| compound | case | functional | closest N-Rh separation at the solute atom [Å] | Bader charge on the N solute atom [e] | volume of the Voronoi polyhedron around the N solute [Å³] |
|---|---|---|---|---|---|
| N segregated at the Σ9 (221)[1$\bar{1}$0] symmetric tilt grain boundary in fcc Rh | most favorable segregation site, 1 solute per 0.87 nm² | r2SCAN | 1.99 | -0.84 | 10.3 |